{"formula": "rhombohedral Bi2Se3", "case": "Ag(i)", "xc": "r2SCAN+rVV10", "Bader charge of the Ag atom (defect charge +1) [e]": 0.39}
{"formula": "Mg3CdTe4", "sg": "P-43m, no. 215", "case": "Ag(Mg), ordered alloy", "xc": "r2SCAN+rVV10", "Bader charge of the Ag atom (defect charge -1) [e]": 0.15}
{"formula": "Ga3AlP4", "sg": "P-43m, no. 215", "case": "Ag(i), ordered alloy", "xc": "r²SCAN", "Bader charge of the Ag atom (defect charge +1) [e]": 0.11, "Bader charge of the Ag atom (defect charge -1) [e]": 0.08}